First-principles data

MnAl4, (110)-oriented film, approximately 9 Å thick, {210} in cubic notation, with gallium replacing the outermost aluminum | DFT-PBEsol | density of states within about 0.2 eV of the Fermi level: 0.542 states/eV per atom | spin polarisation near the Fermi level: -0.80 % | largest spin moment on one atom: 1.883 μB
HgZnS2, (100)-oriented film, ~10 Å thick, indexed on the ordered crystal's axes, outermost S replaced by Se | DFT-r2SCAN | electron affinity: 4.30 eV
KCuH2 [C2/m], neutral H vacancy (site 1 of 2), 32-atom supercell, elemental reference states | r2SCAN+D3(BJ)-ATM | defect formation energy: 1.44 eV
Hf2TaSSe5, neutral Hf vacancy (next to 2 S and 4 Se) in a sheet, supercell of 27 atoms | DFT-r2SCAN (remark: doubtful) | density of states within about 0.4 eV of the Fermi level: 0.243 states/eV per atom
Cu2Cr3TaS8 [R-3m], substitutional Ni impurity at the Cr site, substituted fraction x = 1/6 | PBEsol+DMFT (remark: not the ground state) | largest lasting moment of a d shell in the paramagnet: 3.105 μB | largest instantaneous moment of a d shell: 3.336 μB
YWN3(100) slab [Ama2], slab thickness = 5.6 Å | DFT-r2SCAN | ionization potential: 4.41 eV
Ti2Au [I4/mmm], neutral H at an interstitial site, supercell of 27 atoms | DFT-r2SCAN | largest shift of a host atom: 0.252 Å
Y3Pt2Au3 [P31m], neutral Au self-interstitial, supercell of 24 atoms | DFT-r2SCAN | density of states within about 0.4 eV of the Fermi level: 0.504 states/eV per atom
BaSiTe3(100) slab [P-1], slab thickness = 5.6 Å | SCAN+rVV10 | computed band gap: 1.61 eV
Ba2Sn3S8 [C2/m], neutral Sn vacancy (site 2 of 2), 26-atom supercell, elemental reference states | DFT-HSE06 | defect formation energy: 2.24 eV
Cd3ZnS2Se2 [Cmm2], substitutional P impurity at the Se site, substituted fraction x = 1/8 | DFT-PBEsol | substitution energy: 2.04 eV
LiFeW2O8 [C2/c], neutral O vacancy (site 3 of 4), supercell of 48 atoms | PBE0-1/3 (remark: not the ground state; doubtful) | computed widest gap near the Fermi level: 2.388 eV